Calculated properties

When the reaction Rh(C2H4)2(acac)* → Rh(C2H4)2* + acac* on Rh(111) precovered with 5.1 C2H5 per nm² (1.57 nm² cell, acac: acetylacetonate) is calculated with harmonic transition-state theory on RPBE//rev-vdW-DF2 (remark: DFT didn't follow the whole path; may be too fast, as any rise to the separated fragments isn't counted; the reactant is unbound in this method, so this means little), the 200 °C forward rate constant, log10(k/s⁻¹) is -29.1, the 300 °C forward rate constant, log10(k/s⁻¹) is -21.7 and the 400 °C forward rate constant, log10(k/s⁻¹) is -16.5.
When decomposition of adsorbed CCHCCC to adsorbed CCHCC and adsorbed atomic carbon on Al/Ru-terminated RuAl(110) is calculated with harmonic transition-state theory on rev-vdW-DF2 (remark: this method missed its lab check on barriers), the 200 °C forward rate constant, log10(k/s⁻¹) is 2.3, the 300 °C forward rate constant, log10(k/s⁻¹) is 4.2, the 400 °C forward rate constant, log10(k/s⁻¹) is 5.5 and the log10 of the reverse rate constant in s⁻¹ at 300 °C, per site at unit coverages is -0.2.
We ran harmonic transition-state theory on optB88-vdW//rev-vdW-DF2 on the reaction Cu(hfac)(cod)* → Cu(cyclo[CCH2CH2CHCHCH2CH2CH])(hfac)* + H* on Al-terminated θ-CuAl2(001) precovered with 1.6 hfac per nm² (1.83 nm² cell, cod: 1,5-cyclooctadiene, hfac: hexafluoroacetylacetonate) (remark: the same calculation in rev-vdW-DF2 missed its lab check on clean surfaces' barriers; the surface itself rearranges; the layer rearranges into a higher form than its reference, and a lower one may exist; an adsorbed state may be short-lived; it may split as it lands; the barrier may be far too high, as the path may not begin at the reactant's lowest pose; may be too fast, as any rise to the separated fragments isn't counted) and found that its 200 °C forward rate constant, log10(k/s⁻¹) is -3.0, its 300 °C forward rate constant, log10(k/s⁻¹) is -0.3 and its 400 °C forward rate constant, log10(k/s⁻¹) is 1.6.
We ran harmonic transition-state theory on optB88-vdW//rev-vdW-DF2 on the surface reaction (CH3)2NNH2* → N(CH3)2* + NH2* on Ru(0001) precovered with 1.9 (Cp)/nm² (1.59 nm² cell) (remark: the same calculation in rev-vdW-DF2 missed its lab check on clean surfaces' barriers; may be too fast, as any rise to the separated fragments isn't counted) and found that its 200 °C forward rate constant, log10(k/s⁻¹) is 10.3, its 300 °C forward rate constant, log10(k/s⁻¹) is 10.8 and its 400 °C forward rate constant, log10(k/s⁻¹) is 11.1.
We ran harmonic transition-state theory on optB88-vdW//rev-vdW-DF2 on the reaction Co(acac)3* → Co(CH3C(O)CHC(CH2)O)(acac)2* + H* on Co/Si-terminated CoSi(100) precovered with 1.9 N(CH3)2 per nm² (1.56 nm² cell, acac: acetylacetonate) (remark: the same calculation in rev-vdW-DF2 missed its lab check on clean surfaces' barriers; may be too fast, as any rise to the separated fragments isn't counted) and found that its 200 °C forward rate constant, log10(k/s⁻¹) is 8.1, its 300 °C forward rate constant, log10(k/s⁻¹) is 9.0 and its 400 °C forward rate constant, log10(k/s⁻¹) is 9.6.
When the reaction CH2C* → CHC* + H* on Al-terminated Ni2Al3(10-11) is calculated with harmonic transition-state theory on RPBE//rev-vdW-DF2, the 200 °C forward rate constant, log10(k/s⁻¹) is -3.6, the 300 °C forward rate constant, log10(k/s⁻¹) is -0.7, the 400 °C forward rate constant, log10(k/s⁻¹) is 1.4 and the log10 of the reverse rate constant in s⁻¹ at 300 °C, per site at unit coverages is 3.6.
We ran harmonic transition-state theory on r²SCAN+rVV10//rev-vdW-DF2 on the reaction CH3CH2I* → C2H5* + I* on Mo(110) precovered with 2.3 (Cp) per nm² (1.75 nm² cell) (remark: the same calculation in rev-vdW-DF2 missed its lab check on clean surfaces' barriers) and found that its 200 °C forward rate constant, log10(k/s⁻¹) is 10.3, its 300 °C forward rate constant, log10(k/s⁻¹) is 10.7, its 400 °C forward rate constant, log10(k/s⁻¹) is 11.1 and its log10 of the reverse rate constant in s⁻¹ at 300 °C, per site at unit coverages is -9.3.
We ran harmonic transition-state theory on optB88-vdW//rev-vdW-DF2 on the reaction TaH(Cp)* → TaH* + (Cp)* on N-terminated ε-TaN(10-11) (remark: the same calculation in rev-vdW-DF2 missed its lab check on barriers; a much lower path may exist; only an estimate, as no saddle converged) and found that its 200 °C forward rate constant, log10(k/s⁻¹) is -9.1, its 300 °C forward rate constant, log10(k/s⁻¹) is -5.2, its 400 °C forward rate constant, log10(k/s⁻¹) is -2.5 and its log10 of the reverse rate constant in s⁻¹ at 300 °C, per site at unit coverages is 4.9.
We ran harmonic transition-state theory on rev-vdW-DF2 on the reaction Mo(N(CH3)2)3(NH2)* + H* → Mo(N(CH3)2)2(NH2)* + HN(CH3)2* on Mo/N-terminated β-Mo2N(001) (remark: this method missed its lab check on barriers; the saddle is only one stage's, and another may be higher; DFT didn't follow the whole path) and found that its log₁₀(k1/s⁻¹), forward step, per site with θ = 1 for each adsorbed reactant, T = 200 °C is -6.3, its log₁₀(k1/s⁻¹), forward step, per site with θ = 1 for each adsorbed reactant, T = 300 °C is -2.9, its log₁₀(k1/s⁻¹), forward step, per site with θ = 1 for each adsorbed reactant, T = 400 °C is -0.5 and its log10 of the reverse rate constant in s⁻¹ at 300 °C, per site at unit coverages is -3.3.
When the reaction CH3NCH2* → CH3NCH* + H* on Al-terminated D023-ZrAl3(110) is calculated with harmonic transition-state theory on r²SCAN+rVV10//rev-vdW-DF2 (remark: the same calculation in rev-vdW-DF2 missed its lab check on barriers), the 200 °C forward rate constant, log10(k/s⁻¹) is 6.9, the 300 °C forward rate constant, log10(k/s⁻¹) is 8.0, the 400 °C forward rate constant, log10(k/s⁻¹) is 8.8, the log10 of the reverse rate constant in s⁻¹ at 300 °C, per site at unit coverages is 4.5 and the log10 of the reactive sticking coefficient at 300 °C is 0.0.
We ran harmonic transition-state theory on rev-vdW-DF2 on adsorbed SiBr2CH3 splitting into adsorbed CH3 and SiBr2 on tetragonal MoSi2(110) with Mo/Si termination (remark: this method missed its lab check on barriers) and found that its 200 °C forward rate constant, log10(k/s⁻¹) is -3.1, its 300 °C forward rate constant, log10(k/s⁻¹) is -0.4, its 400 °C forward rate constant, log10(k/s⁻¹) is 1.5 and its log10 of the reverse rate constant in s⁻¹ at 300 °C, per site at unit coverages is 4.4.
When the elementary step SiH3Cl* → SiH3* + Cl* on the Si termination of tetragonal WSi2(112) at 6.4 nm⁻² Br precoverage (1.24 nm² cell) is calculated with harmonic transition-state theory on r²SCAN+rVV10//rev-vdW-DF2 (remark: the same calculation in rev-vdW-DF2 missed its lab check on clean surfaces' barriers; the surface itself rearranges; the layer has a lower arrangement that the search missed; the layer rearranges into a higher form than its reference, and a lower one may exist), the 200 °C forward rate constant, log10(k/s⁻¹) is -7.5, the 300 °C forward rate constant, log10(k/s⁻¹) is -4.1 and the 400 °C forward rate constant, log10(k/s⁻¹) is -1.8.